Simulation summary

1. P6$_{3}$/mmc Mg(0001)/Pnnm RuAs$_{2}$(001) junction: r2SCAN+rVV10 (remark: this method failed a lab check: work of separation) interfacial work of separation 2.39 J/m²
2. Cmcm BaPdS$_{2}$(110)/Cmcm YBO$_{3}$(100) junction: r2SCAN+rVV10 interfacial work of separation 1.21 J/m², shortest interatomic distance across the interface 2.53 Å, potential step due to the interface dipole -0.510 eV
3. C2/c SrSiO$_{3}$(10$\bar{1}$)/Fm$\bar{3}$m GeTe(111) junction: r2SCAN+rVV10 interfacial work of separation 0.464 J/m², shortest interatomic distance across the interface 1.97 Å, potential step due to the interface dipole -0.704 eV
4. P6/mmm NbAu$_{2}$(10$\bar{1}$0)/Pm$\bar{3}$m ZrIr$_{3}$(111) junction: r2SCAN+rVV10 interfacial work of separation 5.60 J/m², shortest interatomic distance across the interface 2.59 Å, contact potential across the interface -0.753 eV